DFT results

compound & space group & case & functional & remark & defect formation enthalpy ΔH$_{f}$ [eV] \\
\hline
BeNaSb & P6$_{3}$/mmc & neutral V$_{Sb}$ center, in-plane strain: -1.6% biaxial, plane: (0001), cell size: 24 atoms, μ$_{i}$ = μ$_{i}$(pure element) & MACE-MPA-0 (machine-learned potential) & - & 3.8 \\
Ga$_{3}$Ru & P4$_{2}$/mnm & neutral V$_{Ga}$ center (2-fold site), 32-atom host supercell, Ru-rich regime & DFT-LDA & - & 2.3 \\
In$_{4}$CuAg & I422 & neutral V$_{Ag}$ center, 24-site supercell, all Δμ = 0 relative to the elemental phases & DFT (PBEsol) & - & 0.4 \\
Al$_{2}$Ga$_{3}$In$_{2}$As$_{7}$ & P1 & neutral V$_{As}$ center (next to 3 Al and 1 In), 28-site supercell, all Δμ = 0 relative to the elemental phases & SevenNet-l3i5 (machine-learned potential) & - & 3.0 \\
boron nitride & - & neutral V$_{B}$ center in a sheet, biaxial ε$_{∥}$ = +1.6%, cell size 32 atoms, N-rich chemical potentials & MACE-MPA-0+D3(BJ) (machine-learned potential) & - & 3.7 \\
SnZrSe$_{4}$ & C2/m & neutral Sn$_{Zr}$ center, 36-site supercell, all Δμ = 0 relative to the elemental phases & DFT-LDA & doubtful: it includes the strain energy of another functional's geometry & 3.1 \\
Zn2STe & P3m1 & neutral H interstitial, 36-atom cell, from the pure elements & DFT (PBEsol) & - & 1.6 \\
Al$_{2}$Ga$_{2}$P$_{3}$As & Pm & neutral As$_{i}$ center, 32-site supercell, all Δμ = 0 relative to the elemental phases & PBE+D3 & doubtful: it includes the strain energy of another functional's geometry & 4.2 \\
cristobalite-type germanium(IV) oxide & P4$_{1}$2$_{1}$2 & neutral H$_{i}$ center, 24-atom host supercell, Ge-rich regime & DFT (PBE) & - & 1.2 \\
RuHf & Cmmm & neutral H$_{i}$ center, -2% biaxial (110) strain, 32-atom supercell, Ru-rich conditions & DFT (PBEsol) & - & 0.4 \\
common salt & - & neutral V$_{Na}$ center, 32-atom host supercell, Cl-rich regime & SevenNet-l3i5+D3(BJ) (machine-learned potential) & - & 0.3 \\
ordered Hf$_{0.25}$Zr$_{0.75}$O$_{2}$ & Amm2 & neutral V$_{O}$ center (site 1 of 6), 24-site supercell, all Δμ = 0 relative to the elemental phases & DFT-LDA & doubtful: it includes the strain energy of another functional's geometry & 6.8 \\
GeSi$_{5}$ & P$\bar{1}$ & neutral Si$_{i}$ center, 24-atom host supercell, Si-rich regime & r2SCAN meta-GGA & doubtful: it includes the strain energy of another functional's geometry & 3.9 \\
Ti$_{2}$FeCuO$_{6}$ & R3 & neutral V$_{Cu}$ center, 40-site supercell, all Δμ = 0 relative to the elemental phases & r2SCAN meta-GGA & doubtful: it includes the strain energy of another functional's geometry & 0.1 \\
CuPt-ordered InP$_{0.5}$As$_{0.5}$ & - & neutral As$_{P}$ center, 28-site supercell, all Δμ = 0 relative to the elemental phases & SevenNet-0 (machine-learned potential) & - & 0.0 \\
MoGeSi & I4mm & neutral V$_{Ge}$ center, 27-site supercell, all Δμ = 0 relative to the elemental phases & DFT-LDA & doubtful: it includes the strain energy of another functional's geometry & 2.7 \\
MnVB$_{4}$ & Pmmm & neutral Vac$_{Mn}$ center, 24-site supercell, all Δμ = 0 relative to the elemental phases & DFT-LDA & doubtful: it includes the strain energy of another functional's geometry & 1.6 \\
ordered Ti$_{0.75}$Zr$_{0.25}$O$_{2}$ & Pmm2 & neutral V$_{O}$ center (site 5 of 6), 48-site supercell, all Δμ = 0 relative to the elemental phases & r2SCAN meta-GGA & - & 5.9 \\
Hf$_{2}$CSn MAX phase & P6$_{3}$/mmc & neutral Hf$_{Sn}$ center, 32-site supercell, all Δμ = 0 relative to the elemental phases & MACE-MPA-0 (machine-learned potential) & - & 1.4 \\
InScO3 & R32 & neutral Sc vacancy, 40-atom cell, from the pure elements & r2SCAN meta-GGA & doubtful: it includes the strain energy of another functional's geometry & 14.2 \\
In2GaP2Sb & P3m1 & neutral In vacancy (next to 1 P and 3 Sb), 24-atom cell, from the pure elements & PET-OMat-S (machine-learned potential) & - & 1.0 \\
ordered Ga$_{0.5}$In$_{0.5}$N & P3m1 & neutral V$_{N}$ center (next to 3 Ga and 1 In), 36-site supercell, all Δμ = 0 relative to the elemental phases & DFT (PBEsol) & - & 2.6 \\
TiNaO$_{2}$ & R3m & neutral V$_{Na}$ center, 28-site supercell, all Δμ = 0 relative to the elemental phases & r2SCAN+D3(BJ) & doubtful: it includes the strain energy of another functional's geometry & 0.3 \\
β-trisilicon tetranitride & - & neutral V$_{N}$ center (site 1 of 2), 42-atom host supercell, Si-rich regime & PBE+D3 & doubtful: it includes the strain energy of another functional's geometry & 3.8 \\
GeSi$_{5}$C$_{6}$ & P3m1 & neutral Cu$_{i}$ center, 48-site supercell, all Δμ = 0 relative to the elemental phases & PBEsol+D3(BJ) & doubtful: it includes the strain energy of another functional's geometry & 5.3 \\
YC6 & P63/mmc & neutral C vacancy, 42-atom cell, C-rich & PET-OMAD-S (machine-learned potential) & - & 2.0 \\
smithsonite (zinc(II) carbonate) & - & neutral V$_{Zn}$ center, 40-site supercell, all Δμ = 0 relative to the elemental phases & MACE-MPA-0+D3(BJ) (machine-learned potential) & - & 4.8 \\
potassium orthomolybdate & Fd$\bar{3}$m & neutral O$_{i}$ center, 28-site supercell, all Δμ = 0 relative to the elemental phases & MS2 & doubtful: it includes the strain energy of another functional's geometry & 0.8 \\
Al$_{2}$Ga$_{2}$N$_{3}$As & Pm & neutral V$_{N}$ center (site 1 of 3), 32-site supercell, all Δμ = 0 relative to the elemental phases & DFT (PBEsol) & - & 2.8 \\
KRbBrI & P4/mmm & neutral V$_{Br}$ center, 32-site supercell, all Δμ = 0 relative to the elemental phases & MACE-MPA-0 (machine-learned potential) & - & 3.3 \\
Ga2AlAs3 & P1 & neutral As-on-Al antisite (site 2 of 2), 24-atom cell, from the pure elements & DFT (PBE) & doubtful & 2.1 \\
WTaO$_{4}$ & Cmmm & neutral V$_{W}$ center, 24-site supercell, all Δμ = 0 relative to the elemental phases & r2SCAN meta-GGA & - & 0.3 \\